Computed values

Q: What does r2SCAN meta-GGA give for monoclinic Na$_{2}$CuNiF$_{6}$ in P2$_{1}$/c?
A: The mass density is 4.13 g/cc, the energy above the convex hull of competing phases is 4 meV per atom and the cohesive energy (E$_{coh}$) is 4.03 eV per atom.

Task: estimate the r2SCAN meta-GGA result for Sn3VO5 in P21/c.
Answer: mass density 5.63 g/cc, energy above the convex hull of competing phases 30 meV per atom and cohesive energy (E$_{coh}$) 4.98 eV per atom